r²SCAN (VASP) predicts that Ga substituting for Ru at an intrinsic stacking fault (ISF) on (111) in Ru [Fm-3m, #225] (remark: not checked against measurements; the reference site may not be converged) has a segregation energy at the site closest to the fault plane (negative = bound) of 0.398 eV and a segregation energy at the lowest-energy site near the fault (negative = bound) of -0.073 eV.

PBEsol on r²SCAN geometries gives Se substituting for Cu at an intrinsic stacking fault (ISF) on (111) in Cu [Fm-3m, #225] (remark: not checked against measurements) a segregation energy at the site closest to the fault plane (negative = bound) of -0.151 eV.

r²SCAN (VASP) gives substitutional Ga on the Si site at the (4,4) quadruple Shockley stacking fault on the (0001) plane in CSi [P6₃mc, #186] (4H polytype, Zhdanov notation read towards the Si face, charge state -1) (remark: not checked against measurements; uncertain by about 0.01 eV from the potential step across the fault) a segregation energy (on the site nearest the fault plane, negative if bound, from the bulk's hexagonal site, from the side of the polar fault on which the guest's energy is lower) of 0.129 eV.

r²SCAN (VASP) predicts that Zr substituting for Ge at an intrinsic stacking fault (ISF) on (111) in Ge [Fd-3m, #227] (net charge 0 e) (remark: not checked against measurements; a lower structure may be missing) has a segregation energy at the site closest to the fault plane (negative = bound) of -0.437 eV, a segregation energy at the lowest-energy site near the fault (negative = bound) of -0.455 eV and a Δγ per 1% of sites (dilute random solution estimate) of -22.3 mJ/m².